formula  case  theory  remark  result
pristine copper (111) substrate  C atom (bonded to 2 H, C and Ru) of intact adsorbed RuCpEt(CO)2, adsorption density 1.14 nm⁻²  r²SCAN on r²SCAN+rVV10 geometries  -  Q_Bader of C (ground state) -0.10 e; QTAIM charge of C in the presence of the core hole, including the hole's charge -1.03 e; ΔN_Bader of the adsorbate (core-hole state minus ground state, overestimates charge transfer) 0.76
silanol-terminated SiO2 (α-cristobalite, (101) face) with 4.9 single ≡Si–OH sites per nm²  C atom (in C2H9N2Si; bonded to 3 H and N; one of 2 alike) of the adsorbed product of the step O-SiH(NMe2)2* + NH3 → O-SiH(NH2)(NMe2)* + HNMe2 (earlier: SiH(NMe2)3 binds at O-H and loses NMe2 as HNMe2), adsorption density 0.61 nm⁻²  r²SCAN on r²SCAN+rVV10 geometries  the product may have lower forms  Q_Bader of C (ground state) 0.31 e; QTAIM charge of C in the presence of the core hole, including the hole's charge -0.76 e; ΔN_Bader of the adsorbate (core-hole state minus ground state, overestimates charge transfer) 0.09; highest minus lowest initial-state C 1s core-level shift (CLS) among like atoms 0.25 eV